Computed values

| compound | space group | case | theory | remark | result |
|---|---|---|---|---|---|
| Sr5Ca | Pmmn | (010) surface, 18.7 Å film | PBEsol | - | work function Φ 2.58 eV |
| orthorhombic MgAu6Zn5 | Immm | - | SevenNet-l3i5 (machine-learned potential) | doubtful: it relaxed to a cell whose proportions differ from the given one's by over 8% | ΔE_f -0.29 eV atom⁻¹ |
| LaAuZnAs2 | P3m1 | In substituting for Zn, 1 in 9 | AM05 | doubtful: it includes the strain energy of another functional's geometry | substitution energy E_sub 0.59 eV |
| InAu2Sb | R-3m | (11-20) surface, 8.3 Å film | HSE06 | - | near-Fermi-level density of states (DOS, window half-width ≈ 0.2 eV) 0.363 states/eV per atom |
| monoclinic CdSn2O2Br2 | C2/m | 2D sheet, 1L | rVV10 | - | electron affinity 3.57 eV |
| (110) tetragonal Rh4PdAl5 surface | P4/mmm | film thickness 8.3 Å | r2SCAN | - | near-Fermi-level density of states (DOS, window half-width ≈ 0.2 eV) 0.454 states/eV per atom |
| monoclinic VHf2SeS5 | Cm | - | r2SCAN | - | largest local spin magnetic moment μ_spin 1.183 Bohr magnetons |
| Pd4Zn2GaSn | P4/mmm | neutral Pd-on-Zn antisite (14-fold site), 32-atom cell, from the pure elements | r²SCAN+SOC | - | energy of formation -0.45 eV |
| orthorhombic ZrZnInAl | Pmmm | point defect Au_Zn, substituted fraction x = 1/8 | LDA | - | near-Fermi-level density of states (DOS, window half-width ≈ 0.4 eV) 0.292 states/eV per atom |
| rhombohedral BaCu2Si | R-3m | neutral point defect Si_Cu, supercell size: 32 atoms, reference: pure elements | r²SCAN+SOC | doubtful: it includes the strain energy of another functional's geometry | energy of formation 0.20 eV |
| Pb3SnS4 | P-1 | neutral S-on-Sn antisite, 32-atom cell | HSE06 | - | average nearest-neighbor outward relaxation at the defect site 0.313 Å; maximum host-atom displacement 0.759 Å |
| K2PbO2 | P-1 | N substituting for O (site 1 of 4), 1 in 16 | PBEsol | - | substitution energy E_sub 5.04 eV |
| (110) tetragonal VRh8 surface | I4/mmm | film thickness 11.3 Å | LDA | doubtful: it includes the strain energy of another functional's geometry | specific surface energy 2.86 J/m² |
| orthorhombic WSnS4 | Pmmn | 2D sheet, 2-layer slab | HSE06 | - | near-Fermi-level density of states (DOS, window half-width ≈ 0.2 eV) 0.186 states/eV per atom |
| triclinic Mg3Mn2SnBr18 | P-1 | - | r2SCAN | - | m_h* (harmonic average over directions) 0.763 m_e; largest local spin magnetic moment μ_spin 3.342 Bohr magnetons; alloy formation enthalpy from the R-3 parent compounds MgSnBr6 and MgMnBr6 4.170 meV/atom |
| (101) tetragonal TaAu surface | P4/mmm | film thickness 11.8 Å | HSE12s | doubtful: it includes the strain energy of another functional's geometry | specific surface energy 1.93 J/m² |